First-principles data

According to r2SCAN+D3(BJ), orthorhombic Nb6 S3 Se1 (#38) has a formation energy from the elements of -0.87 eV per atom.
At the HSE level, Ag substituting for Ir (next to 12 Ir) in cubic Ir7 Mo1 (#225) (1 in 28) shows a density of states within about 0.4 eV of the Fermi energy of 0.591 states/eV per atom.
At the optB88-vdW level, a (0001) slab of D019 WIr3 (#194) (4.4 Å film) shows a density of states within about 0.2 eV of the Fermi energy of 1.196 states/eV per atom.
At the rev-vdW-DF2 level, monoclinic Al2 Ga4 In2 S4 Se3 Te1 (#8) shows a V/N of 25.3 Å^3/atom.
According to v2-sregTM, a (100) slab of tetragonal In5 Ti2 (#127) (14.9 Å film) has an electron work function of 3.91 eV.
At the GGA-PBEsol level, a neutral vacancy on the Ca sublattice in orthorhombic Al3 Ca1 Fe2 (#63) (24-atom cell, from the pure elements) shows an E_f of 2.42 eV.
At the GGA-PBEsol level, a (110) slab of tetragonal Ag4 Au5 Pt1 (#123) (8.1 Å film) shows an electron work function of 4.91 eV.
At the PBEsol+D3(BJ) level, a (010) slab of monoclinic Al1 In1 P1 Sb1 (#9) (8.5 Å film) (remark: doubtful: it includes the strain energy of another functional's geometry) shows a surface energy of 0.90 J m⁻².